We ran DD-PBE0 on HSE06 geometries on a pair made of interstitial C and a vanadium-for-Si substitution in 4H-silicon carbide (4H polytype, charge 0, spin 1/2, on the quasi-cubic site of Si, about Cs symmetry, nucleus: Si with 4 C at 1.86 to 1.90 Å, 2.96 Å from the atom with the most spin, mean of 2 alike) (remark: the isotropic part lacks core polarization) and found that its isotropic ²⁹Si hyperfine coupling a is -30.5 MHz and its axial ²⁹Si hyperfine coupling b (A∥ = a + 2b) is -2.10 MHz.
When the ($\mathrm{S_{Si}}$–$\mathrm{Bi_{Si}}$) defect complex in diamond cubic silicon (charge 0, spin 1/2, about Cs symmetry, nucleus: Si with 1 S at 2.33 Å and 3 Si at 2.33 to 2.35 Å, with the most spin, mean of 2 alike) is calculated with hybrid DFT (HSE06) (remark: probably depends on the cell's size; the isotropic part lacks core polarization), the isotropic ²⁹Si hyperfine coupling a is -30.4 MHz and the axial ²⁹Si hyperfine coupling b (A∥ = a + 2b) is -10.7 MHz.